Computed values

When the (11-20) surface of InGaP2 [P3m1] (6.0 Å film) is calculated with DFT-r2SCAN, the valence band maximum below the vacuum level is 5.7 eV.
We ran DFT-PBE on a (11-20) slab of GaAlNP [P3m1] (3.5 Å film) and found that its E_vac − E_CBM is 3.1 eV.
When a (010) slab of Si4C3Ge [Cm] (6.4 Å film) is calculated with DFT-PBEsol, the mean nearest-neighbour distance is 1.895 Å, the extent of the slab's atomic coordinates along the surface normal is 6.682 Å and the shortest interatomic distance is 1.780 Å.
When Ti4Al3Si4Ge [C2] is calculated with DFT-PBEsol, the N(E) within ~0.4 eV of E_F is 0.648 states/eV per atom and the excess enthalpy over a mechanical mixture of Fdd2 TiSiGe and Fdd2 TiAlSi is -11.71 meV per atom.
When Ti substituting for Hf in C15 HfZn2 [Fd-3m] (1 in 8) is calculated with DFT-r2SCAN (remark: doubtful: it includes the strain energy of another functional's geometry), the ΔE_sub is -0.4 eV.
We ran DFT-PBEsol on a (110) film of NiAl (about 12 Å thick, with Sn for the outermost Al) and found that its mean nearest-neighbour distance is 2.463 Å, its thickness between the outermost atoms is 11.05 Å and its nearest-neighbour separation between a substitutional atom and the host film is 2.548 Å.
When a (11-20) slab of GaAlPSb [P3m1] (4.1 Å film) is calculated with DFT-PBE (remark: doubtful: it includes the strain energy of another functional's geometry), the surface energy γ is 0.4 J/m².
When a neutral N vacancy in BN [Cmc21] (under -3% of biaxial strain in the (10-10) plane, 32-atom cell) is calculated with DFT-PBEsol, the computed largest spacing between adjacent energy levels near the Fermi level is 3.420 eV and the computed HOMO-LUMO energy gap ΔE_HL is 0.491 eV. Experimentally, undoped BN (hexagonal, P63/mmc) has a band gap of 5.9 eV (direct).